First-principles data

crystal; case; functional; remark; shortest bond from adsorbate Mo to surface Ru [Å]; shortest bond from adsorbate H to surface Ru [Å]; shortest bond from adsorbate Mo to surface O [Å]; maximum change in Mo–N bond length upon adsorption [Å]; maximum change in C–H bond length upon adsorption [Å]; maximum change in C–N bond length upon adsorption [Å]
Mo(NMe2)4 adsorbed on bare RuO2(110); coverage 0.85 per nm², intact; r2SCAN+rVV10; "the slab's magnetism is unchecked; the slab's magnetism is probably much exaggerated; at best metastable, as a reacted form is lower in r2SCAN+rVV10"; 2.60; 2.00; 2.02; 0.125; 0.034; -0.029